First-principles data

We ran DD-r2SCAN + one-dimensional multiphonon theory with HSE06 coupling on P(C)–V(C) in 4H-carborundum (at the h site of C and the k site of C, spin moment 0 μB in charge state +1 and 1 μB in charge state 0) (remark: one charge is never the lowest (negative U); other routes probably dominate; such values missed their lab check badly, and real capture can be far faster) and found that its hole capture cross section by direct multiphonon emission at room temperature for the defect in charge state 0 is 1.6e-23 cm². We ran HISS + one-dimensional multiphonon theory with HSE06 coupling on an Ag(Sn) center in cassiterite (tin(IV) oxide) (spin state with total moment 0 μB for defect charge +1 and 1 μB for defect charge 0) (remark: a lower electronic state was found; other routes probably dominate; such values missed their lab check badly, and real capture can be far faster) and found that its hole capture cross section by direct multiphonon emission at room temperature for the defect in charge state 0 is 4.8e-19 cm². When Sc(Hf)–V(O) in monoclinic hafnium(IV) oxide in P2₁/c (O site in a shell of 4 Hf, mean radius 2.20 Å, charge states -1 and -2 with net moments of 0 μB and 1 μB respectively) is calculated with HSE06 + one-dimensional multiphonon theory (remark: the pair isn't bound at some charges; such values missed their lab check badly, and real capture can be far faster), the σ_n(T = 300 K) for direct multiphonon capture of an electron at a defect of charge -1 is 1.6e-18 cm², the σ_n(T = 150 K) for direct multiphonon capture of an electron at a defect of charge -1 is 8e-20 cm², the σ_n(T = 450 K) for direct multiphonon capture of an electron at a defect of charge -1 is 6.9e-18 cm², the C_n (300 K, direct multiphonon capture, defect charge q = -1 before capture) is 1.5e-11 cm³/s and the local Arrhenius activation energy of the electron-capture cross-section σ_n at about 300 K, trap charge -1 before capture is 0.10 eV. We ran HSE06 + one-dimensional multiphonon theory on Li on Ga's site next to a vacancy of O in β-Ga2O3 in C2/m (on the Ga site with 4 O neighbours at a mean 1.84 Å and the O site with 3 Ga neighbours at a mean 1.91 Å, net spin 1 μB at charge +1 and 0 μB at charge 0) (remark: the carrier changes its orbital on the way; the host also self-traps holes; from an extrapolated curve; such values missed their lab check badly, and real capture can be far faster) and found that its hole capture cross section by direct multiphonon emission at room temperature for the defect in charge state 0 is 8e-15 cm², its hole capture cross section by direct multiphonon emission at 150 K for the defect in charge state 0 is 1.3e-14 cm², its hole capture cross section by direct multiphonon emission at 450 K for the defect in charge state 0 is 5.9e-15 cm², its direct multiphonon hole capture coefficient at room temperature for the defect in charge state 0 is 4.8e-08 cm³/s and its activation energy of the hole capture cross section near 300 K for charge state 0 is -0.02 eV. When an Ir(Si) center in diamond cubic elemental silicon in Fd3̄m (spin state with total moment 0 μB for defect charge +1 and 1 μB for defect charge 0) is calculated with HISS + one-dimensional multiphonon theory with HSE06 coupling (remark: from an extrapolated curve; other routes probably dominate; such values missed their lab check badly, and real capture can be far faster), the σ_n(T = 300 K) for direct multiphonon capture of an electron at a defect of charge +1 is 7.9e-20 cm² and the hole capture cross section by direct multiphonon emission at room temperature for the defect in charge state 0 is 1.4e-22 cm². When Ga on Al's site next to interstitial H in α-Al2O3 in R-3c (net spin 1 μB at charge -2 and 0 μB at charge -3, in a metastable form at charge -2) is calculated with HISS + one-dimensional multiphonon theory with HSE06 coupling (remark: it has rearranged away from the named sites; the pair isn't bound at some charges; such values missed their lab check badly, and real capture can be far faster), the σ_n(T = 300 K) for direct multiphonon capture of an electron at a defect of charge -2 is 7e-18 cm². When a Co(Zn) center in zincite (zinc monoxide) (spin state with total moment 4 μB for defect charge +1 and 3 μB for defect charge 0) is calculated with HSE06 + one-dimensional multiphonon theory (remark: from an extrapolated curve; other routes probably dominate; such values missed their lab check badly, and real capture can be far faster), the hole capture cross section by direct multiphonon emission at room temperature for the defect in charge state 0 is 1.3e-17 cm², the hole capture cross section by direct multiphonon emission at 150 K for the defect in charge state 0 is 1.8e-17 cm², the hole capture cross section by direct multiphonon emission at 450 K for the defect in charge state 0 is 1e-17 cm², the direct multiphonon hole capture coefficient at room temperature for the defect in charge state 0 is 1.1e-10 cm³/s and the activation energy of the hole capture cross section near 300 K for charge state 0 is -0.01 eV. When a Mg(Zr) center in m-zirconium(IV) oxide (spin state with total moment 1 μB for defect charge -1 and 0 μB for defect charge -2) is calculated with HISS + one-dimensional multiphonon theory with HSE06 coupling (remark: one charge is never the lowest (negative U); the host also self-traps holes; from an extrapolated curve; near or past the s-wave limit, so it only shows fast capture; such values missed their lab check badly, and real capture can be far faster), the hole capture cross section by direct multiphonon emission at room temperature for the defect in charge state -2 is 2.7e-12 cm². We ran HSE06 + one-dimensional multiphonon theory on Ga(Zn)–Oᵢ in indium gallium zinc oxide (InGaZnO₄) in P2/m (ordered cation arrangement, net magnetization 1 μB (q = 0), 0 μB (q = -1)) (remark: one charge is never the lowest (negative U); other routes probably dominate; such values missed their lab check badly, and real capture can be far faster) and found that its hole capture cross section by direct multiphonon emission at room temperature for the defect in charge state -1 is 3.2e-16 cm², its hole capture cross section by direct multiphonon emission at 150 K for the defect in charge state -1 is 3.8e-16 cm², its hole capture cross section by direct multiphonon emission at 450 K for the defect in charge state -1 is 3.3e-16 cm², its direct multiphonon hole capture coefficient at room temperature for the defect in charge state -1 is 2.6e-09 cm³/s and its activation energy of the hole capture cross section near 300 K for charge state -1 is 0.00 eV. When a Re(In) center in bixbyite diindium trioxide in Ia3̄ (6-coordinate In site, mean In–O bond length 2.18 Å, spin-only moments 2 μB (charge +2) and 3 μB (charge +1), charge +2 in a higher-lying local minimum) is calculated with HISS + one-dimensional multiphonon theory with HSE06 coupling (remark: the host also self-traps holes; from an extrapolated curve; the repulsion is overstated; depends on where the coupling is taken; such values missed their lab check badly, and real capture can be far faster), the hole capture cross section by direct multiphonon emission at room temperature for the defect in charge state +1 is 7.6e-24 cm². When Na on In's site in zinc-blende InP in F-43m (net spin 1 μB at charge -1 and 0 μB at charge -2) is calculated with DD-r2SCAN + one-dimensional multiphonon theory with HSE06 coupling (remark: from an extrapolated curve; such values missed their lab check badly, and real capture can be far faster), the σ_n(T = 300 K) for direct multiphonon capture of an electron at a defect of charge -1 is 6.6e-21 cm². When S(N)–V(N) in alpha-gallium mononitride (spin state with total moment 1 μB for defect charge +1 and 0 μB for defect charge 0) is calculated with HSE06 + one-dimensional multiphonon theory (remark: such values missed their lab check badly, and real capture can be far faster), the σ_n(T = 300 K) for direct multiphonon capture of an electron at a defect of charge +1 is 1.6e-14 cm², the σ_n(T = 150 K) for direct multiphonon capture of an electron at a defect of charge +1 is 3.6e-14 cm², the σ_n(T = 450 K) for direct multiphonon capture of an electron at a defect of charge +1 is 9.2e-15 cm², the C_n (300 K, direct multiphonon capture, defect charge q = +1 before capture) is 4.1e-07 cm³/s and the local Arrhenius activation energy of the electron-capture cross-section σ_n at about 300 K, trap charge +1 before capture is -0.03 eV. When a S(O) center in ordered Hf₀.₅Zr₀.₅O₂ in Pc (2Hf+2Zr-coordinated O site (mean 2.19 Å), net spin polarization 1 μB in the +5 charge state and 0 μB in the +4 charge state, +4 state taken in its metastable configuration) is calculated with r2SCAN + one-dimensional multiphonon theory with HSE06 coupling (remark: it has rearranged away from the named sites; one charge is never the lowest (negative U); an unsure charge correction; one vibration describes it poorly; a lower structure may be missing; from an extrapolated curve; other routes probably dominate; such values missed their lab check badly, and real capture can be far faster), the σ_n(T = 300 K) for direct multiphonon capture of an electron at a defect of charge +5 is 1.3e-23 cm². When N on O's site in rutile GeO2 in P42/mnm (net spin 1 μB at charge 0 and 0 μB at charge -1) is calculated with HISS + one-dimensional multiphonon theory with HSE06 coupling (remark: other routes probably dominate; such values missed their lab check badly, and real capture can be far faster), the hole capture cross section by direct multiphonon emission at room temperature for the defect in charge state -1 is 3.7e-18 cm². When O(As)–Hᵢ in zinc-blende gallium monoarsenide in F4̄3m (spin state with total moment 0 μB for defect charge +2 and 1 μB for defect charge +1) is calculated with HISS + one-dimensional multiphonon theory with HSE06 coupling (remark: one charge is never the lowest (negative U); one vibration describes it poorly; such values missed their lab check badly, and real capture can be far faster), the hole capture cross section by direct multiphonon emission at room temperature for the defect in charge state +1 is 8.5e-16 cm². We ran HISS + one-dimensional multiphonon theory with HSE06 coupling on a V(F) center in calcium difluoride (CaF₂) in Fm3̄m (spin state with total moment 0 μB for defect charge +1 and 1 μB for defect charge 0) (remark: near or past the s-wave limit, so it only shows fast capture; such values missed their lab check badly, and real capture can be far faster) and found that its σ_n(T = 300 K) for direct multiphonon capture of an electron at a defect of charge +1 is 3.8e-12 cm². We ran HSE06 + one-dimensional multiphonon theory on Zn(Al)–V(N) in wurtzite aluminium nitride (spin state with total moment 1 μB for defect charge +1 and 0 μB for defect charge 0) (remark: depends on where the coupling is taken; such values missed their lab check badly, and real capture can be far faster) and found that its hole capture cross section by direct multiphonon emission at room temperature for the defect in charge state 0 is 3.6e-16 cm², its hole capture cross section by direct multiphonon emission at 150 K for the defect in charge state 0 is 3.9e-16 cm², its hole capture cross section by direct multiphonon emission at 450 K for the defect in charge state 0 is 3.7e-16 cm², its direct multiphonon hole capture coefficient at room temperature for the defect in charge state 0 is 3.3e-09 cm³/s and its activation energy of the hole capture cross section near 300 K for charge state 0 is 0.00 eV. We ran HSE06 + one-dimensional multiphonon theory on V(N)–Hᵢ in beta-trisilicon tetranitride (3-coordinate N site, mean N–Si bond length 1.74 Å, spin-only moments 0 μB (charge 0) and 1 μB (charge -1), charge 0 in a higher-lying local minimum) (remark: one charge is never the lowest (negative U); one vibration describes it poorly; from an extrapolated curve; depends on where the coupling is taken; such values missed their lab check badly, and real capture can be far faster) and found that its σ_n(T = 300 K) for direct multiphonon capture of an electron at a defect of charge 0 is 1.4e-15 cm², its σ_n(T = 150 K) for direct multiphonon capture of an electron at a defect of charge 0 is 1.6e-15 cm², its σ_n(T = 450 K) for direct multiphonon capture of an electron at a defect of charge 0 is 1.3e-15 cm², its C_n (300 K, direct multiphonon capture, defect charge q = 0 before capture) is 1.9e-08 cm³/s and its local Arrhenius activation energy of the electron-capture cross-section σ_n at about 300 K, trap charge 0 before capture is 0.00 eV. When a Re(Cd) center in sphalerite-type cadmium(II) telluride (spin state with total moment 1 μB for defect charge +2 and 0 μB for defect charge +1) is calculated with r2SCAN + one-dimensional multiphonon theory with HSE06 coupling (remark: from an extrapolated curve; other routes probably dominate; such values missed their lab check badly, and real capture can be far faster), the hole capture cross section by direct multiphonon emission at room temperature for the defect in charge state +1 is 1.3e-21 cm². When Au on Ti's site in tetragonal SrTiO3 in I4/mcm (net spin 1 μB at charge 0 and 0 μB at charge -1) is calculated with DD-r2SCAN + one-dimensional multiphonon theory with HSE06 coupling (remark: one charge is never the lowest (negative U); depends on the cell's size; may include a distortion of the host itself; other routes probably dominate; depends on where the coupling is taken; such values missed their lab check badly, and real capture can be far faster), the hole capture cross section by direct multiphonon emission at room temperature for the defect in charge state -1 is 3.3e-16 cm². When a Cr(B) center in cubic boron nitride (spin state with total moment 4 μB for defect charge -1 and 5 μB for defect charge -2) is calculated with DD-r2SCAN + one-dimensional multiphonon theory with HSE06 coupling (remark: such values missed their lab check badly, and real capture can be far faster), the σ_n(T = 300 K) for direct multiphonon capture of an electron at a defect of charge -1 is 1.4e-17 cm². When Cr on Ti's site in anatase TiO2 in I41/amd (net spin 1 μB at charge +3 and 2 μB at charge +2) is calculated with HSE06 + one-dimensional multiphonon theory (remark: the same atoms are lower as another defect; the spin is unsure; the carrier changes its orbital on the way; the host also self-traps holes; such values missed their lab check badly, and real capture can be far faster), the hole capture cross section by direct multiphonon emission at room temperature for the defect in charge state +2 is 6.9e-18 cm², the hole capture cross section by direct multiphonon emission at 150 K for the defect in charge state +2 is 1.7e-18 cm², the hole capture cross section by direct multiphonon emission at 450 K for the defect in charge state +2 is 1.3e-17 cm², the direct multiphonon hole capture coefficient at room temperature for the defect in charge state +2 is 6.6e-11 cm³/s and the activation energy of the hole capture cross section near 300 K for charge state +2 is 0.05 eV. We ran HSE06 + one-dimensional multiphonon theory on a vanadium dopant on an Al site in rhombohedral lanthanum aluminium oxide (spin state with total moment 2 μB for defect charge 0 and 3 μB for defect charge -1) (remark: such values missed their lab check badly, and real capture can be far faster) and found that its σ_n(T = 300 K) for direct multiphonon capture of an electron at a defect of charge 0 is 9e-17 cm², its σ_n(T = 150 K) for direct multiphonon capture of an electron at a defect of charge 0 is 1.3e-16 cm², its σ_n(T = 450 K) for direct multiphonon capture of an electron at a defect of charge 0 is 7.1e-17 cm², its C_n (300 K, direct multiphonon capture, defect charge q = 0 before capture) is 1.4e-09 cm³/s and its local Arrhenius activation energy of the electron-capture cross-section σ_n at about 300 K, trap charge 0 before capture is -0.01 eV.